Computed values

orthorhombic Ac1 As1 S3 (Pna2_1, no. 33)
functional: r²SCAN+rVV10
theoretical band gap: 1.47 eV

hexagonal Ga1 O1 Sb1 Sr1 (P6_3mc, no. 186)
functional: r²SCAN
theoretical band gap: 1.40 eV

hexagonal Co1 N3 Sr3 (P6_3/m, no. 176)
functional: HSE06
theoretical band gap: 1.14 eV

monoclinic B4 O9 Sn3 (P2_1/c, no. 14)
functional: HSE06
theoretical band gap: 3.69 eV

trigonal Br1 Cl2 K3 (P-3m1, no. 164)
functional: HSE06
theoretical band gap: 5.89 eV

Zr2Ni2AlBi (I-42d)
functional: HSE06
theoretical band gap: 0.67 eV

triclinic C18H18ClN3O4 (P1, no. 1)
functional: HSE06
theoretical band gap: 4.02 eV

triclinic (C8H6O4)(C4H4N2) (P-1, no. 2)
functional: HSE06
theoretical band gap: 3.83 eV

BiSc6O12 (R-3)
functional: HSE06
theoretical band gap: 0.00 eV

orthorhombic C5H5Cs (Pnma, no. 62)
functional: r²SCAN+rVV10
theoretical band gap: 4.30 eV

Fr2NaEuI6 (Fm-3m)
functional: HSE06
theoretical band gap: 0.44 eV

orthorhombic F2 O3 Te1 Zn2 (Pnma, no. 62)
functional: HSE06
theoretical band gap: 5.41 eV

tetragonal O4 Pd1 Zn2 (P4_122, no. 91)
functional: HSE06
theoretical band gap: 2.89 eV

tetragonal Cu2 Pd9 Sn1 (P4/mmm, no. 123)
functional: r²SCAN
theoretical band gap: 0.00 eV

monoclinic O4 Ti1 V1 (Cm, no. 8)
functional: GW (G₀W₀@r²SCAN)
theoretical band gap: 1.10 eV

tetragonal Fr1 Gd1 Se4 (P4/nbm, no. 125)
functional: HSE06
theoretical band gap: 1.33 eV

rhombohedral Cu1 Li1 Nb2 O6 (R3, no. 146)
functional: HSE06
theoretical band gap: 2.40 eV

monoclinic Ag1 Se3 Te1 (C2/m, no. 12)
functional: HSE06
theoretical band gap: 0.14 eV

cubic Sb4 Sn3 (P-43m, no. 215)
functional: HSE06
theoretical band gap: 0.33 eV

hexagonal Nb3 S3 Se1 (P6_3/m, no. 176)
functional: r²SCAN
theoretical band gap: 0.00 eV

tetragonal As1 Cs1 Mg4 Sb2 (P4/mmm, no. 123)
functional: HSE06
theoretical band gap: 1.42 eV

triclinic Au1 I6 In1 Rb2 (P1, no. 1)
functional: r²SCAN+rVV10
theoretical band gap: 1.98 eV

Pa2BrCl8 (C2/m)
functional: r²SCAN+rVV10
theoretical band gap: 0.42 eV

cubic Ba2 Gd1 O6 Pa1 (Fm-3m, no. 225)
functional: r²SCAN
theoretical band gap: 3.59 eV